crystal & space group & system & theory & valence band maximum below the vacuum level [eV] \\
\hline
TaRuAs & F-43m & (111) surface, ending in Ta over Ru, from the bulk band edges & DFT-r2SCAN & 4.13 \\
C22H20CuN4O6 & P-1 & (001) surface, ending in H (out of CH) over O, H, CN (out of C2N), C, H, C, C (out of C2N), H, C (out of CH) and H, from the bulk band edges & DFT-HSE06 & 7.62 \\
Sr$_{2}$SnGeTe$_{4}$(001) surface & P2/m & outermost layer half a plane of SnGe, subsurface 2 Te, from the bulk band edges & r2SCAN+rVV10 & 4.74 \\
CaBiS$_{2}$F(112) surface & P4/nmm & outermost layer CaS, subsurface Bi, from the bulk band edges & r2SCAN+rVV10 & 4.74 \\